Simulation summary

wurtzite-derived Zn3MoN4; G₀W₀@r²SCAN; calculated excess of the least direct gap over the band gap by G0W0, before the exciton 0.24 eV
ScGa3S6 (R-3); the study of doping limits (r²SCAN, against HSE06's band edges); n-type doping limit below the conduction-band bottom 0.32 eV; p-type doping limit above the valence-band top 0.87 eV
AgCuF3 (P21/c), (001) slab; r²SCAN+U+rVV10; ionization energy 7.1 eV
BaSnO3 (C2/c), (10-1) surface; DFT-r2SCAN (remark: about 1.1 eV less on a face of like energy); semilocal electron affinity 3.98 eV; semilocal ionisation energy 6.81 eV; vs lab value: BaSnO3 (Pm-3m): electron affinity 3.91 eV, ionisation energy 7.01 eV
HfAl2Ge (I-4m2); DFT-r2SCAN; magnetic moment 0.0 μB per atom
ordered In0.25Ga0.75Te (P63mc); r²SCAN+rVV10; formation energy -0.4 eV per atom
ScHf6N8 (Fm-3m), F interstitial; revTPSS; binding energy of one added F atom 0.48 eV; volume that one added F atom takes up 7.9 Å³; change of the cell's net moment with one F atom added 0.00 μB
Sc3HfIr4 (P4/mmm); r²SCAN, harmonic; lowest optical phonon at Γ (negative if imaginary) by r2SCAN 56 cm⁻¹; highest phonon at Γ without the LO shift by r2SCAN 338 cm⁻¹; lowest phonon among the waves that double the cell (negative if imaginary) by r2SCAN 29 cm⁻¹; most imaginary phonon (negative, or 0 if there is none) by r2SCAN 0 cm⁻¹; top of the phonon spectrum by r2SCAN 341 cm⁻¹; mean phonon frequency by r2SCAN 159 cm⁻¹
ordered Mg0.2Zn0.8Te (P3m1); DD-RSH-CAM; calculated band gap by DD-RSH-CAM 2.71 eV
wolframite-type ScTaO4, (11-1) slab; DFT-r2SCAN (remark: on (11−1), next to O and Ta); barrier to splitting gaseous H2 in r2SCAN 0.488 eV; barrier to splitting adsorbed H2 in r2SCAN 0.67 eV; transition-state energy for splitting H2 in r2SCAN 0.49 eV
CaMoN2 (P63/mmc), spin polarization neglected; DFT-r2SCAN; density 6.07 g/cm³; cohesive energy 5.41 eV/atom
Ni3PtSi4 (P21/m); DFT-r2SCAN; magnetic moment 0.0 μB per atom
TlAgCdTe3 (Cm), (001) slab; r²SCAN+rVV10; surface energy 0.4 J/m²
Mn (I-43m); DFT-r2SCAN; elongation of the equilibrium shape 1; flatness of the equilibrium shape 1; mean surface energy of the equilibrium shape 1.579 J/m²; formation energy of a 5 nm particle 0.291 eV per atom; sphericity of the equilibrium shape 0.98
KAsBr4 (C2/c); r²SCAN+rVV10; formation energy -1.0 eV per atom
antiperovskite La3AlN (Pm-3m); DFT-r2SCAN; shear modulus 45 GPa; Young's modulus 112 GPa